DFT results

Q: What does DFT (r2SCAN) give for tetragonal TaPt5Cu2 (space group I4/mmm)?
A: The abs. cross section per particle volume (small sphere in water, 400–700 nm) is 9.4 μm²/μm³ and the abs. cross section per particle volume (small sphere in water, 700–1350 nm) is 3.2 μm²/μm³.

Q: What does DFT (r2SCAN) give for Y4SiSe3 (space group Cmmm)?
A: The abs. cross section per particle volume (small sphere in water, 400–700 nm) is 18 μm²/μm³ and the abs. cross section per particle volume (small sphere in water, 700–1350 nm) is 19 μm²/μm³.